the aqueous conversion of [Ta(HPO4)(H2PO4)(OH)3]⁻ (distorted octahedral, singlet, ligand bound by 3 phosphoryl O, protonated at phosphoryl O ×3) to [Ta(HPO4)(H2PO4)(OH)3(H2O)]⁻ (pentagonal bipyramidal, singlet, ligand bound by 3 phosphoryl O, protonated at phosphoryl O ×3), balanced by liquid water; ligand, in any protonation state: phosphate; ωB97M-V/SMD//B3LYP-D4 with no outer waters (remark: not checked against measurements); standard free energy change ΔG° at 25 °C: 18.9 kJ mol⁻¹
VN (space group P-6m2), Cl trapped at a vacancy of N, Cl next to 6 V and 8 N, including the vacancy's formation, Cl taken from Cl2 gas, removed N referred to the pure element; PBEsol on rescaled r2SCAN geometries (remark: not checked against measurements); solution energy without ZPE correction: 4.03 eV; zero-point-corrected dissolution energy (zero-point term from r²SCAN): 4.10 eV
ScAl (space group Pm$\bar{3}$m, No. 221), copper impurity atoms dissolved, chemical potentials bounded by the elemental phases or spontaneous vacancy formation, competing compounds not considered; RPBE on r2SCAN geometries (remark: the same calculation in r2SCAN missed its lab check; may not be converged with the cell's size; this route is in doubt); equilibrium E$_a$ for Sc-vacancy-assisted diffusion from the ground-state site, Sc-rich: 3.68 eV; activation energy for Sc-vacancy-mediated diffusion at equilibrium under Al-rich conditions, referenced to the most stable site: 1.54 eV
Be-Ge co-doped wurtzite AlN with 16.7% Be and 16.7% Ge on the cation sites, zero stress, one Al$_{32}$Be$_8$Ge$_8$N$_{48}$ SQS supercell, coherent switching path through the planar layered-hexagonal structure; r2SCAN+rVV10; saddle-point volume per cation site: 19.21 Å³; c/a at the transition state: 1.335; computed bandgap (at the transition state): 2.24 eV
hydroxylated α-Al2O3(0001), with 15.3 bridging OH per nm², C atom (in a molecule with no bond to the surface; bonded to H and 2 C) of intact adsorbed 2,2,6,6-tetramethyl-3,5-heptanedione (enol), coverage 0.73 per nm²; PBEsol ΔSCF on r2SCAN+rVV10 geometries (remark: not checked against measurements); core-level C 1s binding-energy shift (relative to C bonded to H and 2 C in gaseous Hthd): -0.38 eV
ZnInGaO$_4$ (space group R3m, No. 160), Cr$_{\mathrm{In}}$ defect, chemically ordered model, uncharged defect, 3 unpaired e⁻; HSE06 (partly with r2SCAN force constants) + T-matrix (remark: not checked against measurements; leaves out scattering by the defect's spin or reorientation; the real, disordered material conducts heat much less well); frequency of the lowest phonon-scattering resonance, sharp or broad, determined from scattering phase shifts: 4.1 THz
H* on Rh(211) with 11.2 pre-adsorbed H* per nm², surface cell area 1.78 nm²; optB88-vdW//rev-vdW-DF2 (remark: the same calculation in rev-vdW-DF2 missed its lab check on clean surfaces); ΔE$_{form}$, H$_2$(g) reference: -0.40 eV
reconstructed a-Si$_3$N$_4$ surface with NH$_2$ and NH groups, further modified with 5.2 HF per nm², recoil ejection of NH3 from the surface, 1.16 nm² cell at 0 K, NH$_3$ (no covalent bonds to the surface, N 2.21 Å under the highest atom) kicked as a whole along the outward normal; PBEsol on r2SCAN geometries (remark: not checked against measurements; a learned potential made the glass); unrelaxed removal energy of neutral NH$_3$ (all atoms fixed): 0.49 eV
CoAl (space group Pm$\bar{3}$m, No. 221), freestanding [110]-oriented nanowire, 1.91 nm in diameter,, modeled as a periodic Al$_{51}$Co$_{51}$ cell of 102 atoms; RPBE on rescaled PBEsol geometries; density of states at the Fermi level: 0.487 states/(eV atom)
splitting of adsorbed Ni(CH$_2$CHCH$_2$)$_2$ into adsorbed Ni(CH$_2$CHCH$_2$)(CH$_2$CCH$_2$) and one hydrogen adatom on Si-terminated NiSi$_2$(111) with silicon predeposited at an areal density of 15.6 atoms/nm², surface cell area 1.15 nm²; rev-vdW-DF2 (remark: the barrier may be too low, as DFT didn't follow the whole path); C–H distance in the transition state, breaking bond: 1.81 Å; magnitude of the imaginary vibrational wavenumber at the saddle point, slab kept rigid: 563 cm-1; net QTAIM charge on the adsorbate in the transition state: -0.78 e; ZPE difference between transition state and initial state: -0.15 eV
gaseous SiCpH2, name: (cyclopentadienyl)dihydridosilicon; CCSD(T)//ωB97X-D3(BJ) (remark: not checked against measurements); electron affinity (adiabatic): 1.61 eV; first VDE of the corresponding monoanion: 2.35 eV
PtAl2 (space group Fm-3m), Pd migration by the vacancy mechanism, on Al's site, paired with a vacancy of Al; r²SCAN; Bader charge of Pd in the lowest-energy configuration: -0.96 e; Pd magnetic moment in the lowest-energy configuration: 0 μ_B; relaxation volume in the lowest-energy state: -8.7 Å³; shortest Pd–Al interatomic distance in the most stable configuration: 2.59 Å; shortest Pd–Pt interatomic distance in the most stable configuration: 2.87 Å
(2×1) Ge(100) with H on every dimer atom, one each, plus 4.7 adsorbed HCl per nm², 1.28 nm² surface cell; r2SCAN+rVV10 (remark: a rebuilt layer, which a real surface needn't reach); ⟨q$_{Bader}$⟩ before modification, surface Ge sites taking up 1 added Cl: -0.01 e; mean Bader charge of surface Ge bonded to 1 added Cl, after modification: 0.44 e; average initial length of the Ge–Ge back bonds left unbroken by the modification, for surface Ge atoms that bond to 1 added Cl: 2.461 Å; mean d(Ge–Ge) of intact back bonds, post-modification, surface Ge with 1 added Cl: 2.462 Å
Si dangling-bond site (neighbours: two C, one O) near the SiO$_2$-on-3C-SiC(001) interface, 0.8 Å into the 3C-SiC from interface 1, total charge +1, reaction: Si-H + H on an anion → bare Si + H2; HISS (remark: one path at one site in one model; a higher saddle may be missing; the same calculation in HSE06 missed its lab check); E$_a$,fwd: 1.38 eV; reverse activation energy: 1.00 eV
hydrolysis of the Mo–O bond in the MoO$_3$ cluster model MoO$_2$(OH)-OMoO$_2$OH by H2O in aqueous solution, 3 extra explicit H2O, pure water, hydrolysis reaction; ωB97M-V/SMD//B3LYP-D4 (remark: this method missed its lab check; the metal has fewer neighbors than in many solids, so may react far more easily than its film; the metal may hold too few waters; ωB97M-V's barriers on metals are below measured ones; forms with a further bridge, which can be much lower, were left out); gas-phase electronic component of the free-energy barrier at 25 °C: -14.2 kJ mol⁻¹; implicit solvation contribution to the free energy barrier at 25 °C: 57.9 kJ mol⁻¹; ZPE contribution to ΔG‡ at 25 °C: -9.2 kJ mol⁻¹; ΔH‡_thermal (25 °C, excl. ZPE): -2.9 kJ mol⁻¹; entropy term (-TΔS) of the free energy barrier at 25 °C: 3.7 kJ mol⁻¹
CN* → C* + N* on N-precovered Ir(111) (5.8 N/nm²), surface cell area 1.03 nm²; rev-vdW-DF2 (remark: the barrier may be too high, as the path starts above the reactants' lowest state); C–N distance in the transition state, breaking bond: 1.88 Å; magnitude of the imaginary vibrational wavenumber at the saddle point, slab kept rigid: 525 cm-1; net QTAIM charge on the adsorbate in the transition state: -0.82 e; ZPE difference between transition state and initial state: -0.08 eV